- trigonal Ta₃W₂Mo₄ [P3̄m1]: MACE-MPA-0 (machine-learned potential) lowest Γ-point phonon frequency excluding acoustic modes (imaginary reported as negative) 113.9 cm-1
- cubic W₃Ir [Pm3̄n]: MACE-MPA-0 (machine-learned potential) lowest Γ-point phonon frequency excluding acoustic modes (imaginary reported as negative) -39.63 cm-1